* TiLiCs<sub>2</sub>Cl<sub>6</sub> (space group Immm, #71): r2SCAN+U+rVV10 cell volume per atom 25.8 Å³ per atom